With r2SCAN+rVV10 with HSE06 band edges, we obtain for the point defect V_{Sc} in orthorhombic ScInTe3 (Cmc21) (remark: further charges may be stable) a zero-phonon transition energy for electron capture by the q = -1 defect of 0.64 eV, a lattice reorganization energy λ (e⁻ capture, initial q = -1) of 0.48 eV, an average vibrational quantum for electron capture by a centre of charge -1 of 13 meV and a classical barrier height Eb for radiationless electron capture at defect charge -1 of 0.01 eV.